First-principles data

## InGaZnO<sub>4</sub> in the amorphous phase, In atom (neighbours O at 2.06, 2.12, 2.13 and 2.19 Å; H at 1.86 Å; nearest metal In at 3.16 Å; 1.86 Å from the defect) at interstitial H (charge -1; as H on metal; nearest metals In at 1.9 Å, In at 2.2 Å, Ga at 2.6 Å, Ga at 2.6 Å and Zn at 2.8 Å)
DFT (r2SCAN) results
remark: such values missed their lab check, which had only other elements; a learned potential made the glass; usually not the lowest form at this charge
¹¹⁵In nuclear quadrupole coupling constant (C_Q): -187 MHz
EFG asymmetry parameter η: 0.78